Simulation summary

Calculations on a (110)-oriented orthorhombic ZrTiSi4 surface (space group F222) (8.6 Å thin film) with PBEsol (remark: doubtful: it includes the strain energy of another functional's geometry) yield a specific surface energy of 2.23 J m-2.

Calculations on the (11-20) surface of YAlO3 (space group R-3c) (8.0 Å film) with r²SCAN yield a specific surface energy of 1.52 J m-2.

With r²SCAN, we obtain for a (100)-oriented orthorhombic HfPtGe2 surface (space group Pmn21) (3.8 Å thin film) (remark: doubtful: it includes the strain energy of another functional's geometry) a specific surface energy of 1.28 J m-2.

With PBE, we obtain for the (110) surface of VCo2Sn (space group Fm-3m) (4.3 Å film) (remark: doubtful) a specific surface energy of 1.34 J m-2.

With r²SCAN+rVV10, we obtain for a (101)-oriented tetragonal SrNi2Ge2 surface (space group I4/mmm) (3.8 Å thin film) (remark: doubtful: it includes the strain energy of another functional's geometry) a specific surface energy of 1.24 J m-2.

With vdW-DF-cx, we obtain for a (11-20)-oriented trigonal Ga3As2Sb surface (space group P3m1) (6.2 Å thin film) (remark: doubtful: it includes the strain energy of another functional's geometry) a specific surface energy of 0.71 J m-2.

With PBEsol, we obtain for the (100) surface of Pd2GeSi (space group Pmn21) (5.2 Å film) (remark: doubtful: it includes the strain energy of another functional's geometry) a specific surface energy of 1.33 J m-2.

Calculations on a (100)-oriented tetragonal WTiO4 surface (space group I-4m2) (5.9 Å thin film) with PET-OMAD-S (machine-learned potential) yield a specific surface energy of 1.54 J m-2.

Calculations on the (0001) surface of Mn3Ir (space group P63/mmc) (6.0 Å film) with CHGNet 0.3.0 (machine-learned potential) yield a specific surface energy of 1.35 J m-2.

With PBE, we obtain for a (100)-oriented orthorhombic KO3Cl surface (space group Pnma) (13.8 Å thin film) a specific surface energy of 0.07 J m-2.

With SevenNet-l3i5 (machine-learned potential), we obtain for the (100) surface of YRu2Si2 (space group I4/mmm) (4.1 Å film) a specific surface energy of 2.17 J m-2.

With PBEsol, we obtain for the (100) surface of CaFe2PAs (space group I4mm) (3.9 Å film) a specific surface energy of 1.67 J m-2.

Calculations on a (001)-oriented cubic NiAsSe surface (space group P213) (5.9 Å thin film) with PBE yield a specific surface energy of 0.48 J m-2.

With PBE, we obtain for a (11-20)-oriented rhombohedral In4AlN2Sb3 surface (space group R3m) (8.3 Å thin film) a specific surface energy of 0.12 J m-2.

With PBE, we obtain for a (111)-oriented face-centered cubic Cd surface (7.6 Å thin film) (remark: doubtful: it includes the strain energy of another functional's geometry) a specific surface energy of 0.23 J m-2. In experiments on Cd (phase not stated), the mean surface energy is 0.675 J/m² (563 to 573 K).

With PBEsol, we obtain for a (010)-oriented orthorhombic TaWSi4 surface (space group Cmmm) (16.0 Å thin film) a specific surface energy of 2.48 J m-2.

Calculations on a (100)-oriented orthorhombic K3AuGe4 surface (space group Pmmn) (13.1 Å thin film) with r²SCAN (remark: doubtful: it includes the strain energy of another functional's geometry) yield a specific surface energy of 0.35 J m-2.

Calculations on a (100)-oriented monoclinic NiCu5 surface (space group C2/m) (11.4 Å thin film) with r²SCAN (remark: doubtful: it includes the strain energy of another functional's geometry) yield a specific surface energy of 1.85 J m-2.

With MACE-MPA-0 (machine-learned potential), we obtain for a (001)-oriented alpha-PbO2-type TiO2 surface (7.4 Å thin film) a specific surface energy of 0.94 J m-2. In experiments on TiO2 (rutile, P42/mnm), the mean surface energy is 2.2 J/m² (calorimetry).

With EAM (force field), we obtain for a (10-10)-oriented hexagonal close-packed Zr surface (13.8 Å thin film) a specific surface energy of 1.54 J m-2. Measurements on Zr (α (hcp), P63/mmc) find a mean surface energy of 1.9 J/m².

With PBEsol, we obtain for a (001)-oriented tetragonal scheelite BiVO4 surface (5.8 Å thin film) a specific surface energy of 0.35 J m-2.

Calculations on a (10-10)-oriented hexagonal CsC8 surface (space group P6/mmm) (4.3 Å thin film) with SevenNet-l3i5 (machine-learned potential) yield a specific surface energy of 2.08 J m-2.

With EAM (force field), we obtain for a (001)-oriented C11b TaNi2 surface (3.9 Å thin film) a specific surface energy of 1.71 J m-2.

With PBE+D3, we obtain for the (001) surface of CsGaS2-mC16 (space group C2/c) (8.3 Å film) (remark: doubtful: it includes the strain energy of another functional's geometry) a specific surface energy of 0.49 J m-2.

Calculations on a (100)-oriented tetragonal Ti3Pt2NiGe3 surface (space group I-4m2) (8.3 Å thin film) with PBE yield a specific surface energy of 1.93 J m-2.

Calculations on a (100)-oriented orthorhombic Ti2Ni2GeSi surface (space group Pmn21) (5.5 Å thin film) with optB88-vdW (remark: doubtful: it includes the strain energy of another functional's geometry) yield a specific surface energy of 2.49 J m-2.

With LDA, we obtain for a (010)-oriented monoclinic FeCo2Pt surface (space group C2/m) (5.2 Å thin film) a specific surface energy of 2.76 J m-2.

With MACE-MPA-0 (machine-learned potential), we obtain for the (110) surface of RuIr (space group P4/mmm) (7.6 Å film) a specific surface energy of 2.82 J m-2.

Calculations on a (010)-oriented monoclinic Ni3Sn3Bi surface (space group Cm) (4.1 Å thin film) with PBEsol yield a specific surface energy of 1.01 J m-2.

Calculations on the (010) surface of AgAl3 (space group P2/c) (11.5 Å film) with LDA (remark: doubtful: it includes the strain energy of another functional's geometry) yield a specific surface energy of 1.06 J m-2.

With PBE, we obtain for a (010)-oriented monoclinic Ru2PtNi surface (space group C2/m) (4.0 Å thin film) a specific surface energy of 2.43 J m-2.

Calculations on the (110) surface of chalcopyrite CdGeAs2 (space group I-42d) (8.4 Å film) with r²SCAN yield a specific surface energy of 0.57 J m-2.